When RhSi (P-62m) is calculated with DFT-r2SCAN, the formation energy per atom is -0.65 eV atom⁻¹. In the lab, RhSi (P213) shows a formation enthalpy of -122.17 kJ/mol.
We ran DFT-r2SCAN on ScSi2 (P6/mmm) and found that its formation energy per atom is -0.37 eV atom⁻¹.